Calculated properties

At the r²SCAN+SOC level, CsRbPdHgI6 (I-4m2) (remark: doubtful: it includes the strain energy of another functional's geometry) shows a formation enthalpy of -1.0 eV/atom. According to PET-OMAD-S+D3(BJ) (machine-learned potential), a 2D sheet of MoSeTe (Pmma, #51) (1 layer) has a cleavage energy of 0.9 J/m^2. At the r2SCAN level, Nb2PbBaO6 (Fm-3m, #225) shows an electronic DOS in a window of about ±0.4 eV centered on the Fermi energy of 0.290 states/eV per atom. According to PBE, V_Zr× in Zr4H7O (P-43m, #215) (24-atom cell) has an average outward displacement of the defect's nearest neighbors of 0.077 Å and a maximum atomic displacement in the host lattice of 0.131 Å. At the r2SCAN level, CdPbTe2 (R-3m, #166) shows an electronic DOS in a window of about ±0.4 eV centered on the Fermi energy of 0.098 states/eV per atom. At the MACE-MPA-0 (machine-learned potential) level, Sn2Pb4Se4TeS (Amm2, #38) shows a volume of 30 A^3/atom. According to LDA, the (110) surface of chalcopyrite CdSiAs2 (I-42d) (6.3 Å film) has a surface energy per unit area of 0.7 J/m^2. According to PBEsol, rubidium sulfide(010) surface (Pnma, #62) (5.0 Å film) has an electron affinity of 1.0 eV.